Q: What does r2SCANh give for CuAl₂NbN₄ [I4̄]?
A: The computed energy gap is 2.8 eV.

Task: estimate the r2SCAN+U+rVV10 result for tungsten tetrachloride [Ccc2].
Answer: average volume per atom 25 Å³ per atom

Task: estimate the r2SCAN+rVV10 result for MnAlSb₂O₆ [P1̄].
Answer: calculated density 4.90 g/cm3

Q: What does PBE give for ZrBeSi [P6₃/mmc]?
A: The magnetization M is 0.0 Bohr magnetons per atom.